Computed values

bare W(100), one impact of a neutral 15 eV He atom, incident along the normal, on a line that passes 1.45 Å from W at the top and 1.35 Å from W 1.5 Å below the top, slab at 0 K, depths below the host's highest atom, negative above it by r2SCAN molecular dynamics (remark: one trajectory, not a mean) → E_kin of the projectile at 16.2 fs 8.57 eV, E_kin of the projectile at 19.6 fs 7.12 eV, E_kin of the projectile at 27.5 fs 1.58 eV, E_kin of the projectile at 45.3 fs 4.81 eV, E_kin of the projectile at 85.5 fs 1.50 eV, E_kin of the projectile at 164.5 fs 0.11 eV